Q: What does r2SCAN+rVV10 give for barium tin phosphide (Ba$_4$SnP$_4$) (P4$_2$/nmc)?
A: The mean Bader basin volume (Ba) is 29.6 Å³, the mean Bader basin volume (Sn) is 19.6 Å³ and the mean Bader basin volume (P) is 39.3 Å³.

Q: What does r²SCAN give for BaNiSi2 (Pmmn)?
A: The mean Bader basin volume (Ba) is 27.9 Å³, the mean Bader basin volume (Ni) is 16.5 Å³ and the mean Bader basin volume (Si) is 19.2 Å³.